mixed CH3/Br-terminated Si(111) (CH3:Br = 2:1) / DFT-PBEsol (remark: counted from the hydrogen-terminated face) / induced surface stress Δσ_s: -0.174 N/m